Compound & Space group & Functional & Cell volume per atom [Å³ per atom] \\
\hline
Ti5Ru6Sb & Immm & DFT (PBEsol) & 14.4 \\
monoclinic MgZn$_2$V$_2$O$_8$ & No. 12 & r2SCAN meta-GGA & 11.0 \\
monoclinic ordered Ga$_{0.5}$Al$_{0.25}$In$_{0.25}$Te$_{0.25}$Se$_{0.25}$S$_{0.5}$ & No. 8 & rev-vdW-DF2 & 26.0 \\
orthorhombic ordered MgHf$_{1.5}$Zr$_{0.5}$In & No. 69 & PET-OMat-S (machine-learned potential) & 21.5 \\